r2SCAN+rVV10 run on GeInSe in R-3m finished: ΔE_f = -0.43 eV atom⁻¹
rev-vdW-DF2 run on SrTe2 in I4/mcm finished: ΔE_f = -1.17 eV atom⁻¹
HSE run on AgAs2LaZn in P3m1 finished: ΔE_f = -0.83 eV atom⁻¹
vdW-DF3-opt2 run on BeIrSr in P4/nmm finished: ΔE_f = -0.40 eV atom⁻¹
r²SCAN run on AlBa3O5 in I4/mcm finished: ΔE_f = -2.84 eV atom⁻¹
r²SCAN run on IrO6Sr2Zn in I4/m finished: ΔE_f = -2.01 eV atom⁻¹
HSE run on GeO4Ti in Cmmm finished: ΔE_f = -2.43 eV atom⁻¹
r²SCAN run on Ca2Si3Zn2 in Cmcm finished: ΔE_f = -0.40 eV atom⁻¹
r²SCAN run on Co4La3Si4 in Immm finished: ΔE_f = -0.54 eV atom⁻¹
r²SCAN run on Bi2RuZr6 in P-62m finished: ΔE_f = -0.45 eV atom⁻¹
r2SCAN0 run on Li3Ca2SbO6 in C2/m finished: ΔE_f = -2.40 eV atom⁻¹
r2SCAN+rVV10 run on rhombohedral Cu9S5 finished: ΔE_f = -0.17 eV atom⁻¹
HSE run on Cu2ZnSnTe3Se in P1 finished: ΔE_f = -0.39 eV atom⁻¹
r²SCAN run on Nd2Si3Zn in P6/mmm finished: ΔE_f = -0.74 eV atom⁻¹
r²SCAN run on B2CsH8K in R-3m finished: ΔE_f = -0.46 eV atom⁻¹
r²SCAN run on AsCuGeTe in Pmn21 finished: ΔE_f = -0.09 eV atom⁻¹
optB86b-vdW run on Cl2F4PtRb2 in I4/mmm finished: ΔE_f = -1.99 eV atom⁻¹
r²SCAN run on scandium dioxide in C2/m finished: ΔE_f = -3.15 eV atom⁻¹
r²SCAN run on Sc12Ni5Sb in Immm finished: ΔE_f = -0.44 eV atom⁻¹
r2SCAN+rVV10 run on Cu2S3 in Fdd2 finished: ΔE_f = -0.09 eV atom⁻¹
r²SCAN run on Ni3Sn4Th3 in I-43d finished: ΔE_f = -0.64 eV atom⁻¹
HSE run on LaO6Y3 in Ia-3 finished: ΔE_f = -3.65 eV atom⁻¹
HSE run on AlF6InRb2 in Fm-3m finished: ΔE_f = -3.00 eV atom⁻¹
r²SCAN run on Ga2RhSi2 in C2/m finished: ΔE_f = -0.24 eV atom⁻¹